Computed values

Q: What does r2SCAN give for rhombohedral AuScO2 (R-3m)?
A: The E_form is -2.43 eV per atom.

Q: What does r2SCAN give for Li7Pt2Ag9Sn6 (Pmm2)?
A: The E_form is -0.31 eV per atom.